Simulation summary

baddeleyite-type HfO₂, Al dopant on a Hf site paired with a Zr dopant on a Hf site, charge 0, spin 1/2, about C1 symmetry, nucleus: Hf with 7 O at 2.02 to 2.29 Å, 2.29 Å from the atom with the most spin
functional: HSE
remark: a lower, rearranged state exists; the isotropic part lacks core polarization
principal ¹⁷⁷Hf hyperfine value (smallest in size): -14.1 MHz
principal ¹⁷⁷Hf hyperfine value (middle in size): -14.7 MHz
principal ¹⁷⁷Hf hyperfine value (largest in size): -16.8 MHz